Formula, Symmetry, Case, Method, Remark, Result
GaN, -, "defect pair of a Li-on-Ga substitution and a S-on-N substitution, charge +1, spin 1, about Cs symmetry, nucleus: N with 3 Ga at 1.94 to 1.98 Å and 1 Li at 2.12 Å, with the most spin, mean of 2 alike", r²SCAN on HSE06 geometries, -, quadrupole coupling eQVzz/h of ¹⁴N 3.46 MHz; net spin on the atom (in its Voronoi cell) 0.683 electrons
amorphous In-Ga-Zn-O (In:Ga:Zn = 1:3:6), -, "O atom (bonded to 1 Ga and 3 Zn; to 3 Zn without the defect; 2.62 Å from the defect) at interstitial H (charge -1; as a hydroxyl; nearest metals Zn at 2.5 Å, Ga at 2.5 Å, Zn at 2.5 Å, Ga at 2.7 Å and Zn at 3.0 Å)", HSE06 on r²SCAN geometries, "such values missed their lab check; a learned potential made the glass; metals trap two of the electrons, and in HSE06 such forms are almost never as stable as charge +1; includes a lasting rearrangement of the glass; the sign means little, as η is near 1", quadrupole coupling C_Q of ¹⁷O -2.76 MHz
reaction Sc(N(CH3)2)2* → Sc(N(CH3)2)* + N(CH3)2* on Sc/Si-terminated ScSi(010) (axes c < a < b), -, -, optB88-vdW//rev-vdW-DF2, the same calculation in rev-vdW-DF2 missed its lab check; the saddle has no imaginary mode on a rigid slab, activation barrier from the adsorbed reactant 1.13 eV
gas-phase ion-pair formation e⁻ + SiF3(hmds) → SiF3⁻ + hmds⁺ (rearranged) + e⁻, -, hmds: bis(trimethylsilyl)amido, r²SCAN-D4//ωB97X-D3(BJ), not checked against measurements, thermochemical threshold energy at 0 K 8.65 eV
zinc-blende ZnSe, F-43m, "interstitial Au, with the pure elements as reservoirs", HSE06, a lower state may be missing; not checked against measurements, formation energy with Fermi level in mid gap 2.15 eV; most stable charge with Fermi level in mid gap 1 e; formation energy with Fermi level at valence band top (charge +1) 0.94 eV
bare β-Si3N4(10-10), -, "C atom (in C3H9Si; bonded to 3 H and Si; C-Si 1.88 Å) of reacted SiMe3Cl (split into C3H9Si (on N) and Cl (on Si)), coverage 0.76 per nm²", r²SCAN ΔSCF on r²SCAN+rVV10 geometries, not checked against measurements; other products may be lower, core-level C 1s binding-energy shift (relative to C bonded to 3 H and Si in gaseous SiMe3Cl) -0.59 eV; initial-state part of the C 1s shift (relative to C bonded to 3 H and Si in gaseous SiMe3Cl) 0.58 eV; final-state (screening) part of the C 1s shift (relative to C bonded to 3 H and Si in gaseous SiMe3Cl) -1.17 eV
gaseous Ir(Me-amd)(cod), -, "name: (1,5-cyclooctadiene)(N,N'-dimethylacetamidinato)iridium", G0W0@ωB97X-D3(BJ)//ωB97X-D3(BJ), not checked against measurements, "binding energy of occupied level 1 (counted from the highest, with levels of like energy grouped) 6.8 eV; binding energy of occupied level 2 (counted from the highest, with levels of like energy grouped) 7.1 eV; binding energy of occupied level 3 (counted from the highest, with levels of like energy grouped) 7.4 eV; binding energy of occupied level 4 (counted from the highest, with levels of like energy grouped) 8.0 eV; binding energy of occupied level 5 (counted from the highest, with levels of like energy grouped) 8.8 eV; binding energy of occupied level 6 (counted from the highest, with levels of like energy grouped) 9.1 eV"
gas-phase dissociative ionization e⁻ + BPhCl2 → BCl2 + Ph⁺ + 2 e⁻, -, -, B2GP-PLYP-D3(BJ)//ωB97X-D3(BJ), not checked against measurements, thermochemical threshold energy at 0 K 13.30 eV
monoclinic HfO2, P21/c, "Al on Hf's site next to Lu on Hf's site, charge -1, spin 1/2, about C1 symmetry, nucleus: Hf with 7 O at 2.07 to 2.21 Å, 3.17 Å from the atom with the most spin", PBEsol on HSE06 geometries, this charge is never the stable one, net spin on the atom (in its Voronoi cell) -0.003 electrons
gaseous NbCl4(OiPr), -, name: tetrachloro(isopropoxo)niobium, binary-encounter-Bethe (BEB) theory on Hartree-Fock orbitals with an ωB97M-V threshold, not checked against measurements, total electron-impact ionization cross section at 12 eV 0.199 Å²; total electron-impact ionization cross section at 15 eV 1.92 Å²; total electron-impact ionization cross section at 20 eV 7.52 Å²; total electron-impact ionization cross section at 30 eV 15.5 Å²; total electron-impact ionization cross section at 50 eV 22.4 Å²; total electron-impact ionization cross section at 70 eV 24.1 Å²
clean (111) surface of Rh, -, "reaction BH3 → BH2* + H* (dissociative adsorption), 0.99 nm² surface cell", r²SCAN+rVV10, not checked against measurements; other bonds change too; r2SCAN+rVV10's magnetism here may be an artefact, reaction energy (from the separated reactants to the product) -3.09 eV
intermediate in the aqueous cleavage of the Si-Si bond of SiH2(SiH3)-SiH3 (a cluster model of silicon) by HF, -, "1 further explicit water, etchant at 1 mol/L, associative path; at this point: adduct", B3LYP-D4/C-PCM, a structure keeps a stray imaginary mode, Si-Si distance (bond to the leaving group) 2.468 Å; Si-F distance (new bond) 1.799 Å; angle between the new bond and the bond to the leaving group 173 degrees
amorphous ternary oxide containing gallium and zinc in a mole ratio of 2 to 1, -, "O atom (bonded to 3 Ga; 2.79 Å from the defect) (the lower in coupling of 2 such) at an O vacancy with two H 3.4 and 5.8 Å away (charge +2; as one H on metal and a hydroxyl; the missing O was bonded to 2 Ga and 1 Zn; the metals nearest to the vacant site are Ga at 1.7 Å, Ga at 2.0 Å, Zn at 2.2 Å, Ga at 3.3 Å and Zn at 3.4 Å)", r²SCAN, such values missed their lab check; a learned potential made the glass; includes a lasting rearrangement of the glass, quadrupole coupling C_Q of ¹⁷O 5.51 MHz; field-gradient asymmetry η 0.78
"gold (100) surface, bare before adsorption, with 0.7 × 10¹⁴ Cl atoms/cm² adsorbed", -, 1.34 nm² surface cell, r²SCAN+rVV10, this method missed its lab check on level shifts, work function 5.35 eV; change in work function from the unmodified surface 0.23 eV
amorphous In-Ga-Zn-O (In:Ga:Zn = 2:1:1), -, "In atom (with a share of the trapped electrons; neighbours O at 2.19, 2.23, 2.25 and 2.26 Å; nearest metal Ga at 2.61 Å; 1.61 Å from the defect) at an O vacancy (charge 0; the missing O was bonded to 1 In and 2 Ga; nearest metals In at 1.6 Å, Ga at 1.7 Å, Ga at 2.2 Å, Zn at 3.4 Å and Zn at 3.5 Å)", LAK ΔSCF on r²SCAN geometries, not checked against measurements; a learned potential made the glass, core-level In 3d binding-energy shift (relative to its element's mean in the defect-free film) -0.07 eV
prereaction complex for gas-phase formation of W(CH₃O)Br₄ and HBr from WBr₅ and CH₃OH by protonolysis, -, S = 1/2, ωB97M-V//ωB97X-D3(BJ), not checked against measurements; strong spin-orbit coupling is left out, enthalpy at 298 K relative to the separated reactants -76.7 kJ/mol
non-crystalline Zn₂SiO₄, -, "reaction Zn-O + HCl → Zn-Cl + H-O of one molecule with one Zn-O bond, at one 3.36 Å bond picked for a low transition state, with the attacked Zn bonded to 3 O, and the leaving O to 1 Si and 2 Zn at angles of 64°, 113° and 139° to the bond, before the molecule comes", r²SCAN+rVV10, a learned potential made the glass, Bader charge of the attacked Zn 1.32 e; Bader charge of the leaving O -1.47 e
polar Pca2₁ Hf₀.₅Zr₀.₅O₂ containing Mg on 6.25% of cation sites together with compensating O-site vacancies on 3.12% of O sites, -, "+2% biaxially strained (111) film, disorder represented by a single Hf₁₅Zr₁₅Mg₂O₆₂ SQS, concerted polarization flip via Pbcm as the oxygens pass between cations from one side of their plane to the other", r²SCAN+rVV10, this method missed its lab check; real films switch at far lower fields, intrinsic coercive field from the path's steepest slope (forward) 21.9 MV/cm; intrinsic coercive field from the path's steepest slope (backward) 16.0 MV/cm
Ir(111) surface with a 1/4 ML (2×2) oxygen overlayer in fcc hollow sites, -, "surface Ir atom (bonded to 9 Ir, and to S of the adsorbate; 1.1 Å below the adsorbate-free surface's top heavy atom) beside reacted SOCl2 (split into ClOS (on Ir and O) and Cl (on Ir)), adsorbed at an areal density of 0.98/nm²", r²SCAN ΔSCF on r²SCAN+rVV10 geometries, other products may be lower, "core-level Ir 4f7/2 binding energy (from the Fermi level, calibrated to one measured line) 60.67 eV; core-level Ir 4f7/2 binding-energy shift (relative to the substrate's own line) -0.14 eV; initial-state part of the Ir 4f7/2 shift (relative to the substrate's own line) -0.32 eV; final-state (screening) part of the Ir 4f7/2 shift (relative to the substrate's own line) 0.18 eV"
tetragonal rutile SnO₂, -, "Ru hopping between interstitial positions, path: the lowest for long-range travel, charge +2", HSE06, a change of spin could lower the barrier; not checked against measurements, migration barrier 2.00 eV
(111) face of germanium capped with hydrogen atoms, -, "reaction Si2Cl6(g) + H* → SiCl3* + SiHCl3(g) (exchange with a surface group; the two bonds swap partners) at a surface Ge atom, 1.25 nm² surface cell", r²SCAN+rVV10, -, length of the new Si-Ge bond in the product 2.37 Å
anatase (TiO₂), -, "Co-on-Ti substitution, charge +2, spin 3/2, about C1 symmetry, nucleus: Co with 6 O at 1.76 to 1.93 Å, part of the defect and with the most spin", HSE06, "transition-metal guests' couplings missed their lab check; a lower, rearranged state exists; the orbital term is left out, and may be large", isotropic ⁵⁹Co hyperfine coupling a -75.0 MHz; axial ⁵⁹Co hyperfine coupling b (A∥ = a + 2b) -46.6 MHz
paraguanajuatite (Bi₂Se₃), -, Rh-on-Bi substitution, r²SCAN+rVV10, -, "distance from the Rh atom to its nearest neighbour, Se (charge 0) 2.52 Å; displacement of the Rh atom from the lattice site (charge 0) 0.33 Å"
clean (0001) surface of Re, -, "reaction SiH2Cl2 → SiH2Cl* + Cl* (dissociative adsorption), 1.05 nm² surface cell", rev-vdW-DF2//r²SCAN+rVV10, not checked against measurements, adsorption energy before reaction (negative if bound) -2.54 eV; reaction energy (from the separated reactants to the product) -3.05 eV
HI adsorbed on Al/Cu-terminated θ-CuAl₂ (101) slab, -, -, rev-vdW-DF2, "this method missed its lab check on binding energies; some starts fell apart, so it may be short-lived", harmonic free energy of adsorption at 10 Pa (200 °C) 0.73 eV; harmonic free energy of adsorption at 10 Pa (300 °C) 0.94 eV; harmonic free energy of adsorption at 10 Pa (400 °C) 1.14 eV
the reaction CH3CH2CH2CH* → CH3CH2CH2C* + H* on Al-terminated Ni2Al3(10-11), -, -, rev-vdW-DF2, not checked against measurements, reaction energy (each species adsorbed separately) -0.40 eV
bare β-Ga2O3(010), -, "surface Ga atom (bonded to 3 O, and to O of the adsorbate; level with the adsorbate-free surface's top heavy atom; one of 2 alike) beside reacted H2O2 (split into O2 (on Ga) and 2 × H (on O)), coverage 0.73 per nm²", HSE06 ΔSCF on r²SCAN+rVV10 geometries, "its lab check passed, but had no case like this; the surface is metastable, as it has a lower form; other products may be lower", core-level Ga 2p3/2 binding-energy shift (relative to the substrate's own line) 0.31 eV
amorphous In-Ga-Zn-O (In:Ga:Zn = 2:3:1), -, "Ga atom (bonded to 4 O; 2.62 Å from the defect) at interstitial H (charge -1; as H on metal; nearest metals In at 2.0 Å, In at 2.0 Å, Ga at 2.6 Å, Zn at 3.2 Å and In at 3.3 Å)", r²SCAN, "not checked against measurements; a learned potential made the glass; usually not the lowest form at this charge; without the cell's charged background, about 0.2 eV higher per unit of positive charge; with the core hole its sign may differ", initial-state Ga 1s binding-energy shift (relative to its element's mean in the defect-free film) -0.12 eV; initial-state Ga 1s binding-energy shift (relative to the same atom without the defect) 0.01 eV
clean 2×1-reconstructed Si₀.₅Ge₀.₅(001) surface, -, "band of the antisymmetric Ge-H stretch of GeH3 bonded to Si (one mode per cell) at the reacting site after the step GeH4(g) → GeH3* + H* (at the two atoms of one dimer (bare Si and bare Si)), cell area 2.5 nm²", rev-vdW-DF2, not checked against measurements; the product may have lower forms, "infrared intensity (per cell, field normal to the surface) 1.4 km/mol"
ZnInGaO₄, R3m, Gd-on-In substitution, DD-RSH-CAM, the carriers may be the host's own; a charge may not be stable; a further charge may be stable, highest stable charge 1 e
m-ZrO₂, -, "defect pair of a Cl-on-O substitution and a Ta-on-Zr substitution, lowest-energy configuration for each charge state", r²SCAN, not checked against measurements, "relaxation volume (charge -2, Fermi level at the valence band top) 10.3 Å³; relaxation volume (charge -2, Fermi level at the conduction band bottom) 10.1 Å³; slope of the formation energy with tensile biaxial strain in the (001) plane (charge -2, Fermi level at the valence band top) -360 meV/%; slope of the formation energy with tensile strain under uniaxial stress along [100] (charge -2, Fermi level at the valence band top) -153 meV/%"
amorphous SiO₂ containing one OH for every six silicon atoms (simulated as Si₃₆O₇₅H₆), -, "reaction Si-OH + HBr → Si-Br + H2O of one molecule with one Si-OH bond, arithmetic mean across 3 typical bonds", r²SCAN on r²SCAN+rVV10 geometries, the same calculation in r2SCAN+rVV10 missed its lab check on reaction energies; the glass is a bond-switching model; at some sites it includes a lasting rearrangement of the glass, "reaction energy (from the free gas and the empty glass, with the by-product removed to the gas, negative if favourable) 0.67 eV"